Computed values

| formula | system | method | remark | result |
|---|---|---|---|---|
| O(2×2)/Ru(0001) surface with hcp-site O at 1/4 ML coverage | Si atom (bonded to 4 C) of intact adsorbed SiMe4, coverage 0.99 × 10¹⁴ cm⁻² | r²SCAN ΔSCF on r²SCAN+rVV10 geometries | not checked against measurements; the hole is probably overscreened in this small cell | core-level Si 2p3/2 binding-energy shift (relative to Si bonded to 4 C in gaseous SiMe4, after adding the adsorbate-free surface's work function) -0.51 eV; final-state (screening) part of the Si 2p3/2 shift (relative to Si bonded to 4 C in gaseous SiMe4, after adding the adsorbate-free surface's work function) -1.52 eV |
| Si(100)-(2×1):F with F–Si–Si–F dimers | Si atom (bonded to 3 C and N) of intact adsorbed SiMe3(NMe2), coverage 0.85 × 10¹⁴ cm⁻² | HSE06 ΔSCF on r²SCAN+rVV10 geometries | not checked against measurements | E_B(Si 2p3/2) − E_B(Si 2p3/2, Si bonded to N and 3 C in SiMe3(NMe2) gas) 1.45 eV |
| bare W(110) surface | Si atom (bonded to 2 H and N, and to 2 W of the surface; one of 2 alike) of intact adsorbed trisilylamine, coverage 0.88 × 10¹⁴ cm⁻² | r²SCAN ΔSCF on r²SCAN+rVV10 geometries | not checked against measurements; partly dissociated, with a bond stretched by over 18%; at best metastable, as a reacted form is lower | shift in Si 2p3/2 binding energy from that of Si bonded to 3 H and N in SiH3(NSi2H6) vapor, after adding the surface's pre-adsorption work function -1.64 eV; initial-state part of the Si 2p3/2 shift (relative to Si bonded to 3 H and N in gaseous SiH3(NSi2H6), after adding the adsorbate-free surface's work function) 1.41 eV; final-state (screening) part of the Si 2p3/2 shift (relative to Si bonded to 3 H and N in gaseous SiH3(NSi2H6), after adding the adsorbate-free surface's work function) -3.05 eV |
| Ir(111), with a quarter layer of O in fcc hollows (2×2) | Si atom (bonded to 4 Cl) of intact adsorbed SiCl4, coverage 0.98 per nm² | RPBE ΔSCF on r²SCAN+rVV10 geometries | not checked against measurements; at best metastable, as a reacted form is lower | Si 2p3/2 chemical shift from silicon bonded to 4 Cl in the free SiCl4 molecule, vacuum-referenced by adding the adsorbate-free surface's work function -1.41 eV |
| bare Cu(111) surface | Si atom (bonded to 3 H, and to 3 Cu of the surface) of intact adsorbed Si2H6, coverage 1.14 × 10¹⁴ cm⁻² | RPBE ΔSCF on r²SCAN+rVV10 geometries | not checked against measurements; partly dissociated, with a bond stretched by over 18%; at best metastable, as a reacted form is lower | binding-energy shift ΔE_B of the Si 2p3/2 level from that of Si bound to 3 H and one Si in gaseous Si2H6 after addition of the adsorbate-free surface's work function φ -1.92 eV |
| clean CoSi2(111) surface with Si–Co–Si trilayer termination | Si atom (in C8H21N2Si; bonded to H and 2 N, and to Co of the surface) of reacted SiH2(NEt2)2 (split into C8H21N2Si (on Co and Si) and H (on Co)), coverage 0.91 × 10¹⁴ cm⁻² | r²SCAN ΔSCF on r²SCAN+rVV10 geometries | not checked against measurements; other products may be lower | core-level Si 2p3/2 binding-energy shift (relative to Si bonded to 2 H and 2 N in gaseous SiH2(NEt2)2, after adding the adsorbate-free surface's work function) 0.07 eV; initial-state part of the Si 2p3/2 shift (relative to Si bonded to 2 H and 2 N in gaseous SiH2(NEt2)2, after adding the adsorbate-free surface's work function) 2.72 eV; final-state (screening) part of the Si 2p3/2 shift (relative to Si bonded to 2 H and 2 N in gaseous SiH2(NEt2)2, after adding the adsorbate-free surface's work function) -2.65 eV |
| β-Si3N4(0001) (6.0 NH2/nm², 6.0 NH/nm²) | Si atom (in SiH3; bonded to 3 H, and to N of the surface) of the adsorbed product of the step N-H* + Si2H6 → N-SiH3* + SiH4, coverage 0.67 × 10¹⁴ cm⁻² | PBEsol ΔSCF on r²SCAN+rVV10 geometries | not checked against measurements; the product may have lower forms | Si 2p3/2 binding energy minus that of Si bonded to 3 H and Si in gaseous Si2H6 -1.51 eV |
| p(2×2) asymmetric-dimer phase of clean Si0.5Ge0.5(100) | Si atom (in Cl2HSi; bonded to H and 2 Cl, and to Ge of the surface) of reacted SiHCl3 (split into Cl2HSi (on Ge) and Cl (on Si)), coverage 0.82 × 10¹⁴ cm⁻² | HSE06 ΔSCF on r²SCAN+rVV10 geometries | not checked against measurements; one random arrangement of the alloy; other products may be lower | Si 2p3/2 core-level shift relative to Si bonded to H and 3 Cl in gas-phase SiHCl3 -2.87 eV |